two CdI₂-type PbBr₂ monolayers stacked antiparallel in AbC AcB stacking, bottom-up stacking notation, uppercase anions / HSE06-D3(BJ) on r2SCAN+rVV10 geometries (remark: not checked against measurements) / electrostatic potential offset between vacuum plateaus (top minus bottom) -34.3 mV